Calculated properties

Formula; Space group; Case; Method; Remark; Result
amorphous InGaZnO4 (cooled at 3 K/ps); -; "O atom (neighbours Zn at 1.91 Å (which has 4 O), Zn at 1.93 Å (4 O), In at 2.12 Å (5 O); H at 2.28 Å; 2.28 Å from the defect) at interstitial H (charge 0; as H on metal; nearest metals Zn at 1.7 Å, In at 2.4 Å, Ga at 2.5 Å, Ga at 2.6 Å and In at 3.0 Å)"; LAK on r²SCAN geometries; "a learned potential made the glass; this form is never the stable one in HSE06"; "N_s↑ − N_s↓ in the atom's PAW sphere 0.006 electrons; p-projected spin density integrated over the atomic PAW sphere 0.180 electrons"
HfO₂ in the amorphous state; -; reaction Hf-O + NH3 → Hf-NH2 + H-O of one molecule with one Hf-O bond, at one 3.55 Å bond picked for a low transition state, with the attacked Hf bonded to 6 O, and the leaving O to 3 Hf at angles of 85°, 95° and 126° to the bond, in the product; r²SCAN+rVV10; "a learned potential made the glass; other bonds change too; the attacked bond doesn't fully break"; "attacked-Hf Bader charge 2.62 e; Bader charge of the leaving oxygen -1.36 e; Bader charge of the nitrogen from the molecule -1.46 e; Bader charge on the transferred H atom 0.62 e"
a-SiO₂ with a surface OH coverage of 4.1 per nm²; -; "reaction O-H* + Ru(acac)2(CO)2 → O-Ru(acac)(CO)2* + Hacac (Ru(acac)2(CO)2 = bis(acetylacetonato)dicarbonylruthenium) at a full inhibitor layer of acetic acid (bound by AcOH + OH* → C2H3O2* + H2O; 3.4 per nm²), less one molecule per cell,, 1.45 nm² cell, gas at 10 Pa"; transition-state theory on ωB97M-V//r²SCAN+rVV10; "not checked against measurements; one patch of a glass that a learned potential made; the slab has a lower form; with estimated vibrations"; "log10 of the site-normalized net reaction rate in s⁻¹ at 150 °C, with competing channels neglected -6.9; log10 of the site-normalized net reaction rate in s⁻¹ at 250 °C, with competing channels neglected -6.3; log10 of the site-normalized net reaction rate in s⁻¹ at 350 °C, with competing channels neglected -5.8"
AlIr; Pm3̄m; self-supporting film (orientation (111), thickness 1.82 nm), 21 atomic layers, both faces Al-terminated, 300 K, current along [10-1]; RPBE on rescaled r²SCAN geometries; not checked against measurements; "ballistic conductance divided by width (G_b/W) 8.94 G₀/nm; specific ballistic conductance G_b/A 0.377 ×10¹⁵ S/m²; ballistic G/A as a fraction of the bulk value 1.17; relative conductivity σ/σ_bulk (constant-τ approximation, same τ for both) 0.926"
elemental silicon; Fd3̄m; decohesion at a (111) layer of tin atoms substituting for silicon, 1.95 Sn per nm² or 1 per 4 primitive cells of the plane, neutral cell, cut between atomic planes 2.36 Å apart; DFT-r2SCAN; -; "decohesion energy without relaxation at a separation of 0.25 Å beyond the equilibrium interplanar spacing 0.239 J/m2; decohesion energy without relaxation at a separation of 0.45 Å beyond the equilibrium interplanar spacing 0.616 J/m2; decohesion energy without relaxation at a separation of 0.61 Å beyond the equilibrium interplanar spacing 0.953 J/m2; decohesion energy without relaxation at a separation of 0.65 Å beyond the equilibrium interplanar spacing 1.038 J/m2; decohesion energy without relaxation at a separation of 0.9 Å beyond the equilibrium interplanar spacing 1.553 J/m2; decohesion energy without relaxation at a separation of 1.4 Å beyond the equilibrium interplanar spacing 2.408 J/m2"
reaction Ru(EtCp)(dmpd)* + H* → Ru(dmpd)* + EtCpH* on Ru(0001) precovered with 5.0 H per nm²; -; 1.59 nm² cell, EtCpH: 1-ethylcyclopentadiene, dmpd: 2,4-dimethylpentadienyl; harmonic transition-state theory on RPBE//rev-vdW-DF2; "the search may have missed a lower arrangement of the layer; the path may rise further; only an estimate, as no saddle converged; may be too fast, as any rise to the separated fragments isn't counted"; "log10 of the forward rate coefficient in s⁻¹ per surface site at 200 °C, for unit coverages of the reactants 1.8; log10 of the forward rate coefficient in s⁻¹ per surface site at 300 °C, for unit coverages of the reactants 3.7; log10 of the forward rate coefficient in s⁻¹ per surface site at 400 °C, for unit coverages of the reactants 5.1"
amorphous In-Ga-Zn-O (In:Ga:Zn = 3:1:2); -; "O atom (neighbours Ga at 1.84 Å (which has 4 O), Zn at 1.95 Å (4 O), Ga at 1.96 Å (5 O); 2.96 Å from the defect) at an O vacancy (charge 0; the missing O was bonded to 1 In, 1 Ga and 2 Zn; nearest metals In at 1.4 Å, Zn at 1.8 Å, Zn at 2.6 Å, Ga at 3.0 Å and Ga at 3.6 Å)"; LAK on r²SCAN geometries; "such values missed their lab check; a learned potential made the glass"; "¹⁷O quadrupolar coupling constant C_Q 5.73 MHz; EFG asymmetry parameter η 0.56"
bare tungsten(110); -; "H2O adsorbed on a full inhibitor layer of methoxytrimethylsilane (bound by SiMe3(OMe) → SiC4H11O* + ½ H2; 2.7 per nm²), 1.48 nm² cell"; RPBE//r²SCAN+rVV10; "r2SCAN+rVV10 missed its lab check on layers' densities and losses; some of the layer's molecules broke further as it was packed"; molecular ΔE_ads (negative for binding) 0.35 eV
gas-phase reaction Mo(CH2CHCH2)Cp(CO)2 → Mo(CH2CHCH2)Cp(CO) + CO; -; -; a collision-limit estimate on CCSD(T)//PBE0-D3(BJ) with Lindemann falloff; "not checked against measurements; a ground state's spin is unsure"; log10 of an upper bound on the rate constant in s⁻¹ at 300 °C, in 100 Pa of N₂ 0.4
diffusive transport of oxygen along the Σ3[11̄0](111) symmetric tilt GB in rhodium (fcc); -; -; DFT-PBEsol; the same calculation in r2SCAN missed its lab check; segregation energy from the Rh lattice interior, most stable bulk site as reference (negative = stable segregation) -0.03 eV
the gas-phase ion-pair formation e⁻ + tBuSH → StBu⁺ (rearranged) + H⁻ + e⁻; -; parent molecule: tert-butanethiol; B2GP-PLYP-D3(BJ)//ωB97X-D3(BJ); not checked against measurements; reaction threshold energy from thermochemistry at 0 K 9.46 eV
*MoOF → *MoF + *O over Mo(110); -; -; r²SCAN+rVV10//rev-vdW-DF2; this method puts whole depositions too far uphill; surface reaction energy ΔE, each adsorbate in its own cell -0.15 eV
amorphous In-Ga-Zn oxide (In:Ga:Zn = 2:1:2); -; "H atom (neighbours In at 1.91 Å (which has 4 O), In at 1.93 Å (5 O); nearest O at 2.64 and 2.80 Å) at an O vacancy holding one H (charge 0; as H on metal; the missing O was bonded to 3 In and 1 Ga; nearest metals Ga at 1.8 Å, In at 2.4 Å, In at 2.5 Å, In at 2.6 Å and Ga at 3.4 Å)"; LAK on r²SCAN geometries; "a learned potential made the glass; it may ionize in a larger cell; this form is never the stable one in HSE06"; N_s↑ − N_s↓ in the atom's PAW sphere 0.024 electrons
the gas-phase reaction Zr(NMe2)4(SMe2) → Zr(NMe2)4 + Me2S; -; -; PBE0-D3(BJ); not checked against measurements; "bond dissociation enthalpy at 298 K 41.1 kJ mol⁻¹; ΔS_rxn at 298 K and 1 bar 178 J/(mol K)"
CH₃CH(CH₃)O adlayer on the Al-terminated γ-TiAl(110) surface; -; 1.37 nm² cell; optB88-vdW//rev-vdW-DF2; "not checked against measurements; the surface itself rearranges; at best metastable in rev-vdW-DF2; may be far too high, as forms that rebuild the surface were set aside"; adsorbate formation energy, averaged over all adsorbates at 8.8/nm², with respect to CH₄(g), H₂O(g) and H₂(g) 2.80 eV
WCl₂ + H channel of gas-phase WHCl₂ dissociation; -; -; ωB97M-V//ωB97X-D3(BJ); "not checked against measurements; a ground state's spin is unsure"; bond dissociation energy at 0 K 3.00 eV